At the DFT (r2SCAN) level, Cl substituting for Si at the coincidence interface of tetragonal MoSi2(110) with Ru(0001) (most stable site, one solute atom per 1.24 nm², matched at 7:19 surface cells, rotated by 4.2°, Ru strained by 1.6% and 1.3%) (remark: an idealized interface, with no sites tried inside the Ru) shows a shortest Cl-Ru distance from the solute of 2.32 Å, a shortest Cl-Mo distance from the solute of 2.56 Å, a shortest Cl-Si distance from the solute of 2.76 Å, a Bader charge of the Cl solute of -0.67 e and a Voronoi volume of the Cl solute of 14.6 Å³.